Computed values

a-Ge0.6Zn0.4O1.6 | r2SCAN+rVV10 (remark: a learned potential made the glass) | gravimetric density 4.737 g/cm3 | Young's modulus of elasticity 75.5 GPa | average coordination number of the cations 4.41 | mean bond length ⟨d⟩ 1.870 angstrom | energy of formation from the elements -1.69 eV/atom
a-Ta0.64Lu0.36O2.14 | r²SCAN (remark: a learned potential made the glass) | static k value 15.2
a-Zr0.32Ge0.05Te0.63O2 | r²SCAN (remark: a learned potential made the glass) | static k value 19.8
a-AlBSiOxNy (Al:B:Si = 34:34:32, O:N = 69:31) | r²SCAN (remark: a learned potential made the glass) | static k value 6.42